Simulation summary

crystal; symmetry; system; method; result
Sr2Pt4Si3; C2; neutral Pt-on-Si antisite (4-fold site), 36-atom cell, from the pure elements; DFT (PBEsol); defect formation energy 1.7 eV
Li2NbVS4; No. 38; -; DFT (r2SCAN); volume 15 Å³/atom